Calculated properties

freestanding (100)-oriented tetragonal HfO2 (P42/nmc) thin film with a thickness of 8 cation layers, orientation given for a 3.6 × 3.6 × 5.2 Å bulk cell, excess oxygen bound as peroxide, 1 O per 37 Å² cell on each surface / PBEsol on r²SCAN+rVV10 geometries (remark: not checked against measurements; it may have no barrier to the lower form; rough, as the bare film leaves this phase; only metastable) / surface peroxide formation energy E_f per extra O atom (bare slab reference, O2 reservoir, negative if favorable) 0.733 eV
polar o-phase (Pca21) Hf0.5Zr0.5O2 (101) film with 8 layers of metal ions and vacuum on both sides, c-axis polarization, alternating hafnium and zirconium planes, H2O uptake of 5 per 37 Å² per side / PBEsol on r²SCAN+rVV10 geometries (remark: the same calculation in r2SCAN+rVV10 missed its lab check; includes the effect of the field from its faces' net charge) / energy of adsorption on the initially bare film, per H2O (negative when energetically favoured) -1.191 eV
polar o-phase (Pca21) ZrO2 (001) film with 8 layers of metal ions and vacuum on both sides, polar c axis, 27 Å² surface cell with 2 H2O adsorbed per face and 1 H⁺ moved from the P+ face to the P− face / LDA on r²SCAN+rVV10 geometries (remark: not checked against measurements; rough, as the bare film leaves this phase) / total adsorption energy E_ads of H2O per cell, referenced to the clean film (negative = exothermic) -8.161 eV